DFT results

[PET-OMat-S (machine-learned potential)] intermetallic Ce₂Zn₁₇ [R3̄m]: formation energy from the elements = -0.24 eV/atom